LAK with a full core hole on r²SCAN geometries run on amorphous In-Ga oxide (In:Ga = 1:5), O atom (neighbours Ga at 1.83 Å (which has 4 O), Ga at 1.92 Å (5 O), Ga at 2.05 Å (5 O)), defect-free, quenched sample 1, 1 eV broadening, energy scale calibrated to ZnO's measured peak (remark: such values missed their lab check; a learned potential made the glass) finished: onset of the O K-edge absorption (where the cross-section reaches 0.25 Mb) = 532.16 eV, centroid of the O K-edge absorption (over 528 to 548 eV) = 538.76 eV, peak energy of the O K-edge absorption (1st of 2 peaks) = 534.4 eV, peak energy of the O K-edge absorption (2nd of 2 peaks) = 540.7 eV
LAK with a full core hole on r²SCAN geometries run on amorphous Ga2O3, O atom (neighbours Ga at 1.82 Å (which has 4 O), Ga at 1.87 Å (4 O), Ga at 2.11 Å (6 O)), defect-free, quenched sample 5, 1 eV broadening, energy scale calibrated to ZnO's measured peak (remark: such values missed their lab check; a learned potential made the glass) finished: onset of the O K-edge absorption (where the cross-section reaches 0.25 Mb) = 532.30 eV, centroid of the O K-edge absorption (over 528 to 548 eV) = 538.66 eV, peak energy of the O K-edge absorption (1st of 3 peaks) = 534.1 eV, peak energy of the O K-edge absorption (2nd of 3 peaks) = 538.9 eV, peak energy of the O K-edge absorption (3rd of 3 peaks) = 541.1 eV
r²SCAN with half a core hole run on amorphous In-Ga-Zn oxide (In:Ga:Zn = 3:1:1), O atom (neighbours In at 2.03 Å (which has 5 O), In at 2.04 Å (5 O), In at 2.16 Å (6 O); 3.88 Å from the defect) at an O vacancy (charge 0; the missing O was bonded to 1 In and 2 Ga; nearest metals In at 1.4 Å, Ga at 1.8 Å, Ga at 2.3 Å, In at 3.5 Å and In at 3.5 Å), 1 eV broadening, energy scale calibrated to ZnO's measured peak (remark: such values missed their lab check; a learned potential made the glass; it may ionize in a larger cell) finished: onset of the O K-edge absorption (where the cross-section reaches 0.25 Mb) = 530.94 eV, centroid of the O K-edge absorption (over 528 to 548 eV) = 538.62 eV, peak energy of the O K-edge absorption (1st of 3 peaks) = 532.8 eV, peak energy of the O K-edge absorption (2nd of 3 peaks) = 535.4 eV, peak energy of the O K-edge absorption (3rd of 3 peaks) = 539.6 eV
LAK with a full core hole on r²SCAN geometries run on amorphous oxide with a metal composition of In:Ga:Zn = 2:1:3, O atom (neighbours Ga at 1.87 Å (which has 4 O), Ga at 1.92 Å (4 O), Zn at 2.00 Å (4 O); 1.8 Å from the defect) at an O vacancy (charge +2; the missing O was bonded to 1 In, 1 Ga and 2 Zn; nearest metals Zn at 2.2 Å, Ga at 2.3 Å, Zn at 2.4 Å, In at 2.6 Å and Zn at 3.4 Å), 1 eV broadening, energies calibrated against the measured ZnO peak (remark: such values missed their lab check; a learned potential made the glass) finished: onset of the O K-edge absorption (where the cross-section reaches 0.25 Mb) = 532.19 eV, centroid of the O K-edge absorption (over 528 to 548 eV) = 538.47 eV, peak energy of the O K-edge absorption (1st of 2 peaks) = 534.0 eV, peak energy of the O K-edge absorption (2nd of 2 peaks) = 538.2 eV
LAK with a full core hole on r²SCAN geometries run on amorphous gallium zinc oxide with an atomic Ga:Zn ratio of 5:1, O atom (neighbours Ga at 1.84 Å (which has 4 O), Ga at 1.98 Å (5 O), Ga at 2.00 Å (5 O)), defect-free quenched configuration #5, spectral broadening 1 eV, measured ZnO peak used as the energy calibration standard (remark: such values missed their lab check; a learned potential made the glass) finished: onset of the O K-edge absorption (where the cross-section reaches 0.25 Mb) = 532.45 eV, centroid of the O K-edge absorption (over 528 to 548 eV) = 538.68 eV, peak energy of the O K-edge absorption (1st of 2 peaks) = 534.0 eV, peak energy of the O K-edge absorption (2nd of 2 peaks) = 542.2 eV
r²SCAN with half a core hole run on amorphous In-Zn oxide (In:Zn = 1:3), O atom (of a hydroxyl; neighbours Zn at 2.04 Å (which has 4 O), Zn at 2.05 Å (4 O), In at 2.21 Å (6 O); H at 1.005 Å; 1.01 Å from the defect) at interstitial H (charge +1; as a hydroxyl; nearest metals Zn at 2.3 Å, Zn at 2.4 Å, In at 2.7 Å, Zn at 2.9 Å and Zn at 3.2 Å), 1 eV broadening, energy scale calibrated to ZnO's measured peak (remark: such values missed their lab check; a learned potential made the glass; includes a lasting rearrangement of the glass) finished: onset of the O K-edge absorption (where the cross-section reaches 0.25 Mb) = 533.36 eV, centroid of the O K-edge absorption (over 528 to 548 eV) = 540.32 eV, peak energy of the O K-edge absorption (1st of 3 peaks) = 538.1 eV, peak energy of the O K-edge absorption (2nd of 3 peaks) = 541.0 eV, peak energy of the O K-edge absorption (3rd of 3 peaks) = 546.9 eV
LAK with a full core hole on r²SCAN geometries run on amorphous indium gallium oxide with an atomic In:Ga ratio of 1:2, O atom (neighbours Ga at 1.86 Å (which has 6 O), Ga at 1.96 Å (6 O), In at 2.10 Å (6 O), Ga at 2.16 Å (5 O)), defect-free quenched configuration #1, spectral broadening 1 eV, measured ZnO peak used as the energy calibration standard (remark: such values missed their lab check; a learned potential made the glass) finished: onset of the O K-edge absorption (where the cross-section reaches 0.25 Mb) = 532.45 eV, centroid of the O K-edge absorption (over 528 to 548 eV) = 539.53 eV, peak energy of the O K-edge absorption (1st of 3 peaks) = 534.8 eV, peak energy of the O K-edge absorption (2nd of 3 peaks) = 540.7 eV, peak energy of the O K-edge absorption (3rd of 3 peaks) = 543.9 eV
r²SCAN with a full core hole run on amorphous In-Zn oxide (In:Zn = 2:1), O atom (neighbours In at 2.00 Å (which has 4 O), In at 2.08 Å (5 O), In at 2.11 Å (5 O)), defect-free, quenched sample 7, 1 eV broadening, energy scale calibrated to ZnO's measured peak (remark: such values missed their lab check; a learned potential made the glass) finished: onset of the O K-edge absorption (where the cross-section reaches 0.25 Mb) = 530.81 eV, centroid of the O K-edge absorption (over 528 to 548 eV) = 538.31 eV, peak energy of the O K-edge absorption (the only peak) = 536.5 eV
r²SCAN with a full core hole run on amorphous oxide with a metal composition of In:Ga:Zn = 3:2:1, O atom (neighbours Ga at 1.87 Å (which has 5 O), Zn at 1.93 Å (5 O), In at 2.09 Å (5 O)), defect-free quenched configuration #6, spectral broadening 1 eV, measured ZnO peak used as the energy calibration standard (remark: such values missed their lab check; a learned potential made the glass) finished: onset of the O K-edge absorption (where the cross-section reaches 0.25 Mb) = 531.90 eV, centroid of the O K-edge absorption (over 528 to 548 eV) = 538.79 eV, peak energy of the O K-edge absorption (1st of 3 peaks) = 534.4 eV, peak energy of the O K-edge absorption (2nd of 3 peaks) = 539.1 eV, peak energy of the O K-edge absorption (3rd of 3 peaks) = 544.8 eV
r²SCAN with a full core hole run on amorphous oxide with a metal composition of In:Ga:Zn = 2:1:2, mean spectrum of 8 random O atoms, defect-free quenched configuration #6, spectral broadening 1 eV, measured ZnO peak used as the energy calibration standard (remark: such values missed their lab check; a learned potential made the glass) finished: onset of the O K-edge absorption (where the cross-section reaches 0.25 Mb) = 531.66 eV, centroid of the O K-edge absorption (over 528 to 548 eV) = 538.51 eV, peak energy of the O K-edge absorption (the only peak) = 534.3 eV
r²SCAN with a full core hole run on amorphous oxide with a metal composition of In:Ga:Zn = 1:2:1, O atom (neighbours Ga at 1.83 Å (which has 4 O), Ga at 1.86 Å (4 O), In at 2.14 Å (6 O)), defect-free quenched configuration #6, spectral broadening 1 eV, measured ZnO peak used as the energy calibration standard (remark: such values missed their lab check; a learned potential made the glass) finished: onset of the O K-edge absorption (where the cross-section reaches 0.25 Mb) = 532.34 eV, centroid of the O K-edge absorption (over 528 to 548 eV) = 538.80 eV, peak energy of the O K-edge absorption (1st of 3 peaks) = 533.9 eV, peak energy of the O K-edge absorption (2nd of 3 peaks) = 536.0 eV, peak energy of the O K-edge absorption (3rd of 3 peaks) = 538.4 eV
r²SCAN with half a core hole run on amorphous indium zinc oxide with an atomic In:Zn ratio of 1:5, O atom (neighbours Zn at 2.00 Å (which has 4 O), Zn at 2.00 Å (3 O), Zn at 2.14 Å (4 O), In at 2.22 Å (6 O); 3.25 Å from the defect) at an O vacancy (charge 0; the missing O was bonded to 4 Zn; nearest metals Zn at 1.6 Å, Zn at 1.8 Å, Zn at 1.8 Å, Zn at 2.2 Å and Zn at 2.7 Å), 1 eV broadening, energies calibrated against the measured ZnO peak (remark: such values missed their lab check; a learned potential made the glass; it may ionize in a larger cell) finished: onset of the O K-edge absorption (where the cross-section reaches 0.25 Mb) = 531.10 eV, centroid of the O K-edge absorption (over 528 to 548 eV) = 538.48 eV, peak energy of the O K-edge absorption (1st of 3 peaks) = 534.0 eV, peak energy of the O K-edge absorption (2nd of 3 peaks) = 537.0 eV, peak energy of the O K-edge absorption (3rd of 3 peaks) = 543.4 eV